Q: What does r2SCAN give for the H_i–Al_Zn center in zinc blende ZnSe [F-43m, no. 216] (charge state 0)?
A: The Bader charge of Se (mean over 3 atoms 2.5 Å from the defect's centre) is -1.02 e, the Bader charge of Zn (mean over 3 atoms 2.9 Å from the defect's centre) is 0.83 e, the Bader charge of Se (mean over 3 atoms 3.5 Å from the defect's centre) is -0.79 e, the Bader charge of Se (one atom 3.6 Å from the defect's centre) is -0.92 e and the Bader charge of Zn (mean over 6 atoms 4.3 Å from the defect's centre) is 0.80 e.